According to transition-state theory on HSE06-D3(BJ)//r2SCAN+rVV10, the reaction Si-H* + TiCl4 → Si-TiCl3* + HCl (ligand exchange on a hydrogen-ended surface) on H-terminated Si0.5Ge0.5(100)-(2×1) with one H per dimer atom (1.22 nm² cell) (remark: not checked against measurements; one random arrangement of the alloy) has a log10 of the gas-surface reaction rate in s⁻¹ per free site at a reactant gas pressure of 1 Torr and 100 °C of -9.6, a log10 of the gas-surface reaction rate in s⁻¹ per free site at a reactant gas pressure of 1 Torr and 200 °C of -7.1, a log10 of the gas-surface reaction rate in s⁻¹ per free site at a reactant gas pressure of 1 Torr and 300 °C of -5.5, a log10 of the gas-surface reaction rate in s⁻¹ per free site at a reactant gas pressure of 1 Torr and 400 °C of -4.3, a log10(k/s⁻¹) from the adsorbed state at 100 °C of -5.8 and a log10(k/s⁻¹) from the adsorbed state at 200 °C of -1.9.
At the transition-state theory on ωB97M-V//r2SCAN+rVV10 with a CCSD(T) cluster correction level, the etch step (*Si)3SiF + HF(g) → (*Si)2SiF2 + *SiH (HF breaking the Si-Si back bond) on Si(111) covered by 1 ML F (one per top Si atom) (1.15 nm² cell) (remark: r2SCAN+rVV10 missed its lab check on barriers) shows a log10 of the rate of passing over the activation barrier in s⁻¹ per available site, gas reactant at 1 Torr, 25 °C of -26.4, a log10 of the rate of passing over the activation barrier in s⁻¹ per available site, gas reactant at 1 Torr, 250 °C of -13.8 and a log10 of the rate of passing over the activation barrier in s⁻¹ per available site, gas reactant at 1 Torr, 600 °C of -7.0.
According to transition-state theory on rev-vdW-DF2//r2SCAN+rVV10, the etch step (*O)2(*S)SiF + HF(g) → (*O)(*S)SiF2 + *OH (HF breaking the Si-O back bond; S in place of one of the site's O neighbours) on hydroxylated α-cristobalite SiO2(101) with 4.9 single silanols per nm² (1.63 nm² cell) (remark: r2SCAN+rVV10 missed its lab check on barriers) has a log10 of the rate of passing over the activation barrier in s⁻¹ per available site, gas reactant at 1 Torr, 250 °C of -6.4, a log10 of the rate of passing over the activation barrier in s⁻¹ per available site, gas reactant at 1 Torr, 600 °C of -2.8, a log10(k/s⁻¹) from the adsorbed state at 25 °C of -13.1, a log10(k/s⁻¹) from the adsorbed state at 250 °C of -2.1 and a log10(k/s⁻¹) from the adsorbed state at 600 °C of 3.8.
At the transition-state theory on rev-vdW-DF2//r2SCAN+rVV10 level, the etch step (*Ge)GeHCl2 + HF(g) → *GeH + GeHCl2F(g) (HF breaking the last Ge-Ge back bond) on Ge(111) with a monolayer of H (one on each outermost Ge atom) (1.25 nm² cell) (remark: r2SCAN+rVV10 missed its lab check on barriers) shows a log₁₀[r(1 Torr, 25 °C)/s⁻¹] for reaction from the gas phase (r per free site) of -24.2, a log₁₀[r(1 Torr, 250 °C)/s⁻¹] for reaction from the gas phase (r per free site) of -12.6, a log₁₀[r(1 Torr, 600 °C)/s⁻¹] for reaction from the gas phase (r per free site) of -6.3, a log10(k/s⁻¹) for barrier crossing from the adsorbed state at 25 °C of -19.0 and a log10(k/s⁻¹) for barrier crossing from the adsorbed state at 250 °C of -5.9.